Computed values

crystal, symmetry, case, functional, HSE06 rms displacement of Cu along one axis at 0 K [Å], HSE06 rms displacement of Cu along one axis at 298 K [Å]
Cu2O, Pn-3m, element: Cu, harmonic phonons in HSE06 (as a correction to r2SCAN's), 0.052, 0.132